DFT results

DFT (r2SCAN) run on Si DB (O_3 back-bonds) with added F near the SiO2/Si(111) interface, distance from interface 2 into the amorphous SiO2: 4.8 Å (remark: one site in one model; the site was built around H, so may be tight; a lower structure may be missing; not checked against measurements) finished: binding energy of F relative to an interstitial F 4.2 Å into the amorphous SiO2, EF at the valence-band maximum of Si (positive = bound) = 4.53 eV, binding energy of F relative to an interstitial F 4.2 Å into the amorphous SiO2, EF at midgap of Si (positive = bound) = 4.15 eV, energy gained by binding F, relative to interstitial F 4.2 Å into a-SiO2, for EF at the Si conduction-band edge = 3.77 eV